Sr2UCu2S5 (C2/m) by HSE06 -> magnetization M 0.2 μB per atom
Ta5Cu4Ge4 (P-1), niobium on the tantalum site (NbTa) (11-fold site), 1 of 10 replaced by r²SCAN -> DOS within ~0.4 eV of EF 0.282 states/eV per atom
Nb4GaC2P (P-6m2), (11-20) facet, slab thickness = 4.8 Å by HSE06 -> DOS within ~0.2 eV of EF 0.423 states/eV per atom
HfCuSiAs (P4/nmm), (100) facet, slab thickness = 3.6 Å by r²SCAN+SOC -> specific surface energy 1.5 J/m^2
CuTiGe (P63mc), neutral copper on the germanium site (CuGe), simulation box of 36 atoms by PBEsol -> DOS within ~0.4 eV of EF 0.514 states/eV per atom
Au3Ag7 (C2/m), (001) surface, 14.3 Å film by HSE06 -> calculated VBM–CBM gap 0.0 eV
Ga3AsSb2 (Pmm2), neutral arsenic interstitial (As_i), 24-atom simulation cell, with respect to the elemental phases by PBEsol+D3(BJ) (remark: doubtful: it includes the strain energy of another functional's geometry) -> defect formation energy 1.8 eV
Hf2FeIn (P4/mmm), (110) facet, slab thickness = 4.3 Å by HISS -> DOS within ~0.2 eV of EF 0.598 states/eV per atom
Rb2PtBr2I4 (I4/mmm), Cl substituting for Br, 1 in 8 by r²SCAN -> lattice constant a 7.933 Å, lattice constant c 10.91 Å, mean shortest interatomic distance from the doping site 2.362 Å, per-atom volume change ΔV/V0 -0.400 %
W3CoB3 (Cmcm), Nb substituting for W (15-fold site), 1 in 18 by LDA (remark: doubtful: it includes the strain energy of another functional's geometry) -> substitutional energy -0.7 eV
SrPdAuAs2 (P4/nmm), (100) facet, slab thickness = 8.9 Å by PBEsol -> DOS within ~0.2 eV of EF 0.406 states/eV per atom
CaInF6 (Fm-3m), (001) facet, slab thickness = 4.3 Å by HSE06 -> work function 10.4 eV
BaHg2 (Imma), (110) facet, slab thickness = 10.8 Å by r²SCAN -> DOS within ~0.2 eV of EF 0.749 states/eV per atom
molybdenum hemicarbide (P-31m), (10-10) facet, slab thickness = 9.0 Å by r²SCAN -> DOS within ~0.2 eV of EF 0.780 states/eV per atom
Ni4CuIn (F-43m) by SCAN (remark: not the ground state; doubtful) -> DOS within ~0.4 eV of EF 0.943 states/eV per atom
K2CdSnS4 (I-4) by HSE06 -> calculated VBM–CBM gap 3.0 eV [measured: K2CdSnS4 (monoclinic): band gap 2.2 eV]
SrCaYO3 (C2/m) by PBEsol -> atomic volume 14 Å³ per atom
MnNb2S6 (C2/m), ultrathin sheet, thickness of 2 layers by r²SCAN+rVV10 (remark: not the ground state) -> magnetization M 0.3 μB per atom
MnAu2Ga (Fm-3m), (110) facet, slab thickness = 4.5 Å by HSE06 -> magnetization M 1.2 μB per atom
BaMg2Si2 (I4/mmm), potassium on the barium site (KBa), 1 of 5 replaced by r²SCAN -> substitutional energy 1.3 eV
Y2Ag2Te3S (Cm) by r²SCAN -> average distance d_avg from S to the 5 nearest atoms 2.787 Å, average distance d_avg from Te to the 5 nearest atoms 2.988 Å
Pd5Zn4Al (P4/mmm) by PBEsol -> atomic volume 14 Å³ per atom
TaSn2 (Fddd), (100) facet, slab thickness = 8.4 Å by HSE06 -> work function 4.2 eV
AlB2-type tantalum diboride, phosphorus on the boron site (PB), 1 of 16 replaced by HSE06 -> substitutional energy 4.2 eV